Computed values

According to MACE-MPA-0 (machine-learned potential), ordered Mg0.5Zn0.5In0.5Al1.5O4 [Cm] has a polycrystalline shear wave velocity of 3.919 km s⁻¹ and a Debye characteristic temperature from elastic data of 591.8 K.